First-principles data

Formula, Space group, System, Method, Density of states N(E) averaged over approximately EF ± 0.4 eV [states/eV per atom]
BaAg6P2, #123, "neutral phosphorus vacancy (V_P), 36-atom supercell", HISS, 0.162
AgGa2Se4, #82, -, DFT (PBEsol), 0.627